DFT results

double perovskite La$_2$MgGeO$_6$ by HSE06 => volume 12 Å3/atom
PdCu$_3$Zn$_2$ [C2, monoclinic], spin-unpolarized by r2SCAN => volume 13 Å3/atom